DFT results

* homogeneous gas reaction in which Ru(C6H6) oxidatively adds SiH4 to afford RuH(C6H6)(SiH3): ωB97M-V on a saddle from the learned potential OrbMol-v2 (remark: not checked against measurements; DFT didn't confirm this saddle) E_el(TS) − ΣE_el(isolated reactants) for the singlet path 31.6 kJ/mol
* HfSiO4 (space group I41/amd), interstitial H next to interstitial H, charge -1, spin 1/2, about C2 symmetry, nucleus: O with 1 Si at 1.64 Å and 2 Hf at 2.12 to 2.31 Å, 1.98 Å from the atom with the most spin, mean of 2 alike: r2SCAN on HSE06 geometries (remark: this charge is never the stable one; the sign means little, as η is near 1) ¹⁷O NQCC -2.69 MHz
* Al(CH2CHCH2)(C2H5) adsorbed on the Al/Ni termination of NiAl(110): rev-vdW-DF2 net atoms-in-molecules (AIM) charge of the adsorbate 0.35 e, adsorption-induced work function change at a coverage of one adsorbate per 0.94 nm² -0.62 eV, wavenumber of the stiffest harmonic adsorbate mode 3095 cm⁻¹
* gas-phase reaction HCl + SiF(OSiH3)3 → HF + SiCl(OSiH3)3, second reactant: a molecular model of a fluoride; surface modeled: silica: CCSD(T)//ωB97X-D3(BJ) (remark: not checked against measurements) ΔH of reaction at 298 K 54.6 kJ/mol
* α-alumina (space group #167), interstitial nitrogen, charge 0, C1 symmetry, local vibrational mode: the only one found about its light atoms, mainly a stretch of O-N: r2SCAN (remark: its lab check passed, but had no case like this) ν_harm(¹⁵N) − ν_harm(¹⁴N) for isotopic substitution of the defect N -22.1 cm⁻¹, ¹⁶O → ¹⁸O isotope shift of the harmonic frequency for an O atom 1.33 Å from the defect N atom -36.3 cm⁻¹
* non-crystalline In–Ga–Zn oxide with [In]:[Ga]:[Zn] = 5:1:3, O atom (bonded to 4 In; 2.94 Å from the defect) at an O vacancy holding two H (charge 0; as two H on metals; the missing O was bonded to 2 In and 1 Zn; nearest metals In at 2.1 Å, In at 2.1 Å, Zn at 2.2 Å, In at 3.2 Å and Zn at 3.2 Å): r2SCAN (remark: not checked against measurements; a learned potential made the glass; with the core hole its sign may differ) initial-state contribution to the O 1s binding energy shift from the average over O atoms in the defect-free film 0.46 eV, initial-state chemical shift of the O 1s XPS binding energy from the same atom's defect-free value -0.06 eV
* face-centered cubic rhodium, rhodium vacancy, minimum-energy geometry along the jump path: PBEsol (remark: this method missed its lab check) one third of the trace of the isotropic elastic dipole tensor, Tr(P)/3 (positive if the defect expands the lattice) -8.9 eV
* α-cristobalite SiO2(101) surface with 4.9 single silanol groups per nm², N atom (in C6H19HfInN3O2; bonded to 2 C and Hf; one of 2 alike) of the adsorbed product of the step In-O-H* + Hf(NMe2)4 → In-O-Hf(NMe2)3* + HNMe2 (earlier: InMe3 binds at O-H and loses Me as CH4, then H2O replaces the grafted group's Me with OH, releasing CH4 (twice)), surface coverage 0.61 nm⁻²: r2SCAN on r2SCAN+rVV10 geometries (remark: the product may have lower forms) N Bader charge (ground state) -1.34 e, Q_Bader of N (final state, incl. core-hole charge) -1.20 e, change in adsorbate Bader electron population from the ground state to the core-hole state (overestimates electron transfer) 0.08, max–min spread in initial-state N 1s chemical shifts among like atoms 0.19 eV
* gas-phase dissociative electron attachment e⁻ + LaCl2(SMe) → LaCl2 + SMe⁻: PBE0-D3(BJ)//ωB97X-D3(BJ) (remark: not checked against measurements) thermochemical threshold E_th(0 K) 1.97 eV
* TaN(10-11) surface reaction Ta(NH2)F2* → Ta(NH)F2* + H* (ε phase, N-terminated slab): harmonic transition-state theory on optB88-vdW//rev-vdW-DF2 (remark: the same calculation in rev-vdW-DF2 missed its lab check on barriers) log10 k_f(200 °C) in s⁻¹ 2.4, log10 k_f(300 °C) in s⁻¹ 4.2, log10 k_f(400 °C) in s⁻¹ 5.5, log10 of the backward rate constant in site⁻¹ s⁻¹ at 300 °C and unit coverages -6.8
* non-crystalline In–Ga–Zn oxide with [In]:[Ga]:[Zn] = 2:1:1, O atom (bonded to 2 In and 1 Zn; 3.76 Å from the defect) at interstitial H (charge -1; as a hydroxyl; nearest metals Ga at 2.3 Å, Zn at 2.5 Å, In at 2.7 Å, In at 2.8 Å and Zn at 2.8 Å): r2SCAN (remark: not checked against measurements; a learned potential made the glass; it may ionize in a larger cell; metals trap two of the electrons, and in HSE06 such forms are almost never as stable as charge +1; includes a lasting rearrangement of the glass; without the cell's charged background, about 0.2 eV higher per unit of positive charge; with the core hole its sign may differ) initial-state contribution to the O 1s binding energy shift from the average over O atoms in the defect-free film -0.02 eV, initial-state chemical shift of the O 1s XPS binding energy from the same atom's defect-free value 0.23 eV
* intermediate of the gas-phase ligand exchange Mo(CH2CHCH2)Cp(CO)2 + BH3 → MoHCp(CO)2 + BH2CH2CHCH2, singlet, both breaking and forming bonds present: ωB97X-D3(BJ) B–C separation for the bond created by the reaction 1.62 angstrom, MBO of the B–C bond that forms in the reaction 0.99